When cubic GeSe is calculated with r²SCAN, the lattice parameter a is 5.616 Å, the mass density is 5.684 g/cm³ and the average nearest-neighbor distance is 2.808 Å. Experimentally, it has a = 5.73 Å (high-temperature cubic B1). Experimentally, GeSe (orthorhombic, Pnma) has a density of 5.6 g/cm³ (298 K). We ran HSE on YCuSi (P63/mmc) and found that its D(E) averaged from about 0.2 eV below to about 0.2 eV above EF is 0.231 states/eV per atom, its G_VRH is 68.09 GPa, its VRH Young's modulus is 165.6 GPa, its second-order elastic constant C11 is 216.8 GPa, its second-order elastic constant C12 is 52.43 GPa and its second-order elastic constant C13 is 58.95 GPa. When CuV3O8 (C2/m) is calculated with SevenNet-l3i5 (machine-learned potential), the lowest optical phonon frequency at Γ (imaginary shown as negative) is -367.8 cm^-1. When Sc3TiO (Pm-3m) (on the lattice of Sc3SnO) is calculated with GGA-PBEsol (remark: doubtful: differences from other cells or methods may come from unequal k-meshes, smearings or other settings), the highest spin moment of any atom is 1.033 μB.